At the r2SCAN+rVV10 level, Zn2SiTe4 [I-4] shows an E_form of -0.33 eV atom⁻¹.